Calculated properties

- amorphous InGaZnO4 with 6.9 OH per nm², In atom (bonded to 3 C, and to O of the surface) of intact adsorbed (3-dimethylaminopropyl)dimethylindium, coverage 0.86 per nm²: PBEsol ΔSCF on r2SCAN+rVV10 geometries (remark: its lab check passed, but had no case like this; one small patch, and a learned potential made the glass; the surface is metastable, as it has a lower form; partly dissociated, with a bond stretched by over 18%; its calibration, in a metal, may not carry over; a bond of the surface opens) In 3d5/2 BE (vs. E_vac of the adsorbate-free surface, one-point calibration to experiment) 448.50 eV
- bare (110) face of InP, surface In atom (bonded to H and 3 P; 0.1 Å below the adsorbate-free surface's top heavy atom) beside the adsorbed product of the step H2 → H* + H* (H2 dissociates at a bond to H), θ = 0.68 nm⁻²: r2SCAN ΔSCF on r2SCAN+rVV10 geometries (remark: its lab check passed, but had no case like this; its calibration, in a metal, may not carry over; the product may have lower forms) In 3d5/2 BE (vs. E_vac of the adsorbate-free surface, one-point calibration to experiment) 449.02 eV
- clean bixbyite In2O3(111) surface, surface In atom (bonded to 5 O, and to Br of the adsorbate; 0.9 Å below the adsorbate-free surface's top heavy atom; one of 2 alike) beside reacted HBr (split into Br (on In) and H (on O)), θ = 0.56 nm⁻²: r2SCAN ΔSCF on r2SCAN+rVV10 geometries (remark: its lab check passed, but had no case like this; its calibration, in a metal, may not carry over; other products may be lower) In 3d5/2 BE (vs. E_vac of the adsorbate-free surface, one-point calibration to experiment) 449.61 eV